Calculated properties

Q: What does r2SCAN+SOC give for an Ag-for-Pt substitution in SnPtBaGe2 [I4mm, tetragonal] (site fraction 1/5)?
A: The density of states within about 0.4 eV of the Fermi level is 0.337 states/eV per atom.

Q: What does LDA give for Fe3Zr2Si [P63/mmc, hexagonal]?
A: The density of states within about 0.4 eV of the Fermi level is 0.795 states/eV per atom, the spin polarisation near the Fermi level is -17.42 % and the largest spin moment on one atom is 1.421 μB.

Q: What does r2SCAN+SOC give for a neutral missing La atom (next to 4 Bi and 8 La) in BiSnLa6 [P4/mmm, tetragonal] (32-atom supercell)?
A: The density of states within about 0.4 eV of the Fermi level is 1.213 states/eV per atom.

Q: What does PBEsol give for neutral antisite Ti on the Pd sublattice in Ni4PdTi [F-43m, cubic] (24-atom supercell)?
A: The density of states within about 0.4 eV of the Fermi level is 0.957 states/eV per atom.

Task: estimate the rMS-RPBEl result for a Sn-for-Nb substitution in NbTi2Zr2N5 [R-3m, rhombohedral] (site fraction 1/4).
Answer: density of states within about 0.4 eV of the Fermi level 0.394 states/eV per atom

Task: estimate the r2SCAN+SOC result for a Ta-for-Pt substitution (site 1 of 2) in D0c AlPt3 (site fraction 1/24).
Answer: density of states within about 0.4 eV of the Fermi level 0.432 states/eV per atom

Task: estimate the optB88-vdW result for a neutral Pt vacancy (next to 8 Pt and 4 W) in WPt6Ag [P4/mmm] (32-atom cell).
Answer: density of states within about 0.4 eV of the Fermi level 0.720 states/eV per atom

Q: What does HSE06 give for CaPd3Si2 [Imm2]?
A: The density of states within about 0.4 eV of the Fermi level is 0.282 states/eV per atom.

Q: What does r2SCAN+SOC give for Ba3Sr2Al5Sn [P-6m2]?
A: The density of states within about 0.4 eV of the Fermi level is 0.406 states/eV per atom.

Q: What does r2SCAN+SOC give for a vanadium-for-Si substitution in A15 trimolybdenum silicide (site fraction 1/8)?
A: The density of states within about 0.4 eV of the Fermi level is 0.545 states/eV per atom.

Q: What does vdW-DF give for Cd substituting for Ag in CrAg3Se4 [P-43m] (8.33% Cd)?
A: The density of states within about 0.4 eV of the Fermi level is 0.488 states/eV per atom, the spin polarisation near the Fermi level is 45.03 %, the net spin moment of the cell is 5.399 μB and the largest spin moment on one atom is 2.071 μB.

Q: What does HSE06 give for a Li-for-Si substitution (site 2 of 2) in Pd2Si (palladium silicide) [P31m, trigonal] (site fraction 1/9)?
A: The density of states within about 0.4 eV of the Fermi level is 0.251 states/eV per atom.

Task: estimate the r2SCAN+D3(BJ)-ATM result for a Si-for-Pd substitution in Pd2Ta [Immm, orthorhombic] (site fraction 1/18).
Answer: density of states within about 0.4 eV of the Fermi level 0.507 states/eV per atom

Q: What does PBEsol give for a Mg-for-Co substitution (12-fold site) in Co4N (tetracobalt nitride) [Pm-3m, cubic] (3.12% Mg substitution)?
A: The density of states within about 0.4 eV of the Fermi level is 1.144 states/eV per atom, the spin polarisation near the Fermi level is -65.07 %, the net spin moment of the cell is 46.01 μB and the largest spin moment on one atom is 1.977 μB.

Task: estimate the HSEsol result for neutral antisite Al on the Y sublattice (17-fold site) in Al9Ru2Y3 [Immm, orthorhombic] (28-atom supercell) (remark: doubtful: the average over energy may be far from the value at the Fermi level itself, and can even change the other way).
Answer: density of states within about 0.4 eV of the Fermi level 0.304 states/eV per atom

Q: What does r2SCAN+SOC give for La2Ir2Cu [C2/m]?
A: The density of states within about 0.4 eV of the Fermi level is 0.592 states/eV per atom.